Calculations on monoclinic Na₂GaRhSe₄ in P2/m, #10 with HSE06 yield a formation energy per atom of -0.89 eV atom⁻¹.
Calculations on TiVC in I-42d with r2SCAN yield a formation energy per atom of -0.63 eV atom⁻¹.